Calculated properties

We ran LAK on r²SCAN geometries on an O atom (bonded to 2 In and 2 Zn; 3.56 Å from the defect) at an O vacancy (charge +2; the missing O was bonded to 1 In, 1 Ga and 1 Zn; nearest metals In at 2.2 Å, Zn at 2.2 Å, Ga at 2.8 Å, Zn at 3.1 Å and In at 3.5 Å) in amorphous InGaZnO4 of low density (5.24 g/cm³) (remark: such values missed their lab check; a learned potential made the glass; includes a lasting rearrangement of the glass) and found that its ¹⁷O quadrupole coupling constant (C_Q) is -2.87 MHz.
When the reaction SiHCl3(g) + H* → SiHCl2* + HCl(g) (exchange with a surface group; the two bonds swap partners) at a surface Si atom that is rebonded to a step on H-passivated Si(001)-(2×1) with rebonded SB step edges (4.73 nm² slab cell) is calculated with HSE06-D3(BJ)//r²SCAN+rVV10 (remark: not checked against measurements), the barrier height referenced to the adsorbed state is 1.87 eV, the ΔE$_{TS}$ with reactants at infinite separation as reference is 1.39 eV, the ΔE‡_rev (adsorbed products) is 1.35 eV and the overall energy barrier including desorption (largest rise from any state to a later one) is 1.87 eV.
We ran harmonic transition-state theory on rev-vdW-DF2 on CH$_{3}$CH$_{2}$CHC(a) → CH$_{3}$CHCHC(a) + H(a) on the Ni(111) facet (remark: this method missed its lab check on barriers) and found that its log10 k$_{f}$(200 °C) in s⁻¹ is 5.7, its log10 k$_{f}$(300 °C) in s⁻¹ is 7.0, its log10 k$_{f}$(400 °C) in s⁻¹ is 7.9 and its base-10 logarithm of the per-site reverse rate constant in s⁻¹ at 300 °C and unit coverages is 7.1.
We ran binary-encounter-Bethe (BEB) theory on Hartree-Fock orbitals with an ωB97M-V threshold on gaseous GaH(NH3) (name: amminehydridogallium) (remark: not checked against measurements) and found that its total electron-impact ionization cross section Q$_{ion}$(50 eV) is 7.33 Å², its total electron-impact ionization cross section Q$_{ion}$(70 eV) is 7.44 Å², its total electron-impact ionization cross section Q$_{ion}$(100 eV) is 7.05 Å², its total electron-impact ionization cross section Q$_{ion}$(200 eV) is 5.54 Å², its total electron-impact ionization cross section Q$_{ion}$(500 eV) is 3.37 Å² and its total electron-impact ionization cross section Q$_{ion}$(1000 eV) is 2.12 Å².
We ran r²SCAN+rVV10//rev-vdW-DF2 on the dissociation of CHC* into CH* and C* on Mo/N-terminated β-Mo$_{2}$N(001) (remark: not checked against measurements) and found that its ΔE of reaction with adsorbates at infinite separation is -1.19 eV.
When dissociative electron attachment to gas-phase GeCl$_{3}$(NSi$_{2}$H$_{6}$) forming NSi$_{2}$H$_{6}$⁻ and GeCl$_{3}$ is calculated with r²SCAN-D4//ωB97X-D3(BJ) (remark: not checked against measurements), the 0 K thermochemical threshold energy is 0.64 eV.
We ran ωB97M-V/SMD//B3LYP-D4 on the first transition state in the aqueous cleavage of the B-O bond of B(OH)2-OSi(OH)3 (a cluster model of borosilicate glass) by OH⁻ (3 further explicit waters, etchant at 1 mol/L, associative path; at this point: B-O forms and H transfer) and found that its B–O(leaving group) Wiberg bond index is 0.90, its q$_{IAO}$(central B) is 0.91 e, its IAO-derived partial atomic charge on the O being displaced is -0.90 e and its Wiberg bond order of the B–O bond being formed is 0.33.
When the etch step (*Si)GeCl3 → *SiCl + GeCl2(g) (GeCl2 leaving; once the site has reacted with 2 Cl2) on 2×1-reconstructed Si$_{0.5}$Ge$_{0.5}$(100) surface, one Cl per dimer atom (site with one Ge atom initially bonded to three Cl (2.17, 2.17, 2.17 Å) and one Si (2.52 Å), 1.22 nm² surface cell) is calculated with RPBE//r²SCAN+rVV10 (remark: r2SCAN+rVV10 missed its lab check on desorption; includes the strain of a crowded layer; one random arrangement of the alloy), the ΔE$_{rxn}$ (to separated products) is -1.69 eV and the energy to desorb the gaseous product is -0.27 eV.
When the O-loss channel forming CS⁻ in DEA to gaseous COS is calculated with r²SCAN-D4//ωB97X-D3(BJ) (remark: not checked against measurements), the 0 K thermochemical threshold energy is 7.03 eV.
When Mo substituting for Ge in tetragonal GeSi$_{3}$ (P$\bar{4}$m2, No. 115) (chemically ordered alloy) is calculated with HSE06 (remark: a charge may not be stable; this method missed its lab check), the most positive thermodynamically stable charge state is 0.00 e and the lowest thermodynamically stable charge state is -1 e.
When Mg-Nb co-doped wurtzite GaN with 16.7% Mg and 8.33% Nb on the cation sites (unstressed single-domain crystal, disorder represented by a single Ga$_{36}$Mg$_{8}$Nb$_{4}$N$_{48}$ quasirandom cell) is calculated with r2SCAN (remark: not checked against measurements), the elastic constant C$_{11}$ is 305 GPa, the elastic constant C$_{12}$ is 124 GPa, the elastic constant C$_{13}$ is 99 GPa, the elastic constant C$_{33}$ is 308 GPa and the elastic constant C$_{44}$ is 82 GPa.
When one HF molecule in amorphous silicon nitride with 20 at.% incorporated H (SiN:H, simulated as Si$_{44}$N$_{62}$H$_{26}$) (most favorable site in one cell, center to nearest glass atom 1.92 Å before insertion, shortest contact after insertion 1.45 Å for H–N, no thermal motion) is calculated with r²SCAN+rVV10 (remark: the glass is a bond-switching model; for the intact gas, which may also react with the glass), the Bader charge q$_{mol}$ of the molecule is -0.13 e, the guest molecule bond length is 1.041 angstrom, the maximum displacement magnitude among the glass matrix atoms is 0.38 angstrom and the strain energy of the glass network is 0.18 eV.
When an S atom (bonded to H and C, and to Hf of the surface; donating an H bond to O) of intact adsorbed EtSH on surface-hydroxylated m-HfO$_{2}$($\bar{1}$11) (2.3 OH_t and 2.3 OH_br per nm²) (adsorption density 0.76 nm⁻²) is calculated with PBEsol ΔSCF on r²SCAN+rVV10 geometries (remark: its lab check passed, but had no case like this), the S 2p3/2 core ionization energy (relative to the vacuum level of the surface with no adsorbate, calibrated using one experimental peak) is 168.16 eV.
When the Cl⁻ + CClBrI⁺ ion-pair channel of gas-phase CCl$_{2}$BrI under electron impact is calculated with PBE0-D3(BJ)//ωB97X-D3(BJ) (remark: not checked against measurements), the 0 K thermochemical threshold energy is 7.01 eV.
When polar Pca2₁ Hf$_{0.5}$Zr$_{0.5}$O$_{2}$ containing La on 18.8% of cation sites together with compensating O-site vacancies on 4.69% of O sites (no applied stress, random alloy modelled by one Hf$_{13}$Zr$_{13}$La$_{6}$O$_{61}$ SQS, single-domain, axis convention: 1 the longest axis, 3 parallel to P on the fluorite-referenced branch) is calculated with r²SCAN+rVV10 (remark: not checked against measurements; the polar phase is strongly distorted), the elastic constant C$_{44}$ is 73 GPa, the elastic constant C$_{55}$ is 57 GPa and the elastic constant C$_{66}$ is 81 GPa.
When a Cl atom (bonded to 3 Ir of the surface) of reacted SiCl2 (split into ClSi (on Ir) and Cl (on Ir)) on adsorbate-free Ir(111) (adsorption density 0.98 nm⁻²) is calculated with RPBE ΔSCF on r²SCAN+rVV10 geometries (remark: not checked against measurements; other products may be lower), the Cl 2p3/2 core-level shift (CLS) from Cl bound to Si in gas-phase SiCl$_{2}$ after conversion to the vacuum scale by adding the adsorbate-free surface's work function is -1.90 eV.